First-principles data

formula  space group  case  functional  ⁶⁷Zn quadrupolar coupling constant C_Q [MHz]  atomic spin population (Voronoi partitioning) [electrons]
wurtzite zinc oxide  P6₃mc  Ag-Si pair (Ag_Zn–Si_Zn), charge +2, spin 1/2, about C1 symmetry, nucleus: Zn with 4 O at 1.94 to 2.13 Å, 3.39 Å from the atom with the most spin  PBEsol on HSE06 geometries  20.5  0.009